First-principles data

complex of Ta(CH3O)(CH3)4 with Al(CH3O)(CH3)2 formed when Ta(CH3O)2(CH3)3 and Al(CH3)3 exchange ligands in the gas phase, S = 0
functional: PW6B95-D3(BJ)//ωB97X-D3(BJ)
remark: not checked against measurements
relative enthalpy ΔH at 298 K (isolated reactants taken as zero): -97.8 kJ mol⁻¹

reactant complex of the gas-phase reaction Mo(MeCp)(CO)(NO) + Si(CH3)(OSiH3)3 → Mo(Si(OSiH3)3)(MeCp)(CH3)(CO)(NO), singlet; second reactant: a molecular model of a methyl; surface modeled: a low-k organosilicate
functional: r2SCAN-D4//ωB97X-D3(BJ)
remark: not checked against measurements
relative enthalpy ΔH at 298 K (isolated reactants taken as zero): -169.9 kJ mol⁻¹

entrance-channel complex of the gas-phase Ta(CH3O)5 + NH2 → Ta(CH3O)4(HCHO) + NH3 abstraction, 2S+1 = 2
functional: r2SCAN-D4//ωB97X-D3(BJ)
remark: not checked against measurements
relative enthalpy ΔH at 298 K (isolated reactants taken as zero): -68.1 kJ mol⁻¹

product complex of the gas-phase reaction CoCp2 + SiCl(OSiH3)3 → CoCpCl + Si(OSiH3)3(cyclo[CHCHCHCHCH]), doublet; second reactant: a molecular model of a chloride; surface modeled: silica
functional: PW6B95-D3(BJ)//ωB97X-D3(BJ)
remark: not checked against measurements
relative enthalpy ΔH at 298 K (isolated reactants taken as zero): 56.0 kJ mol⁻¹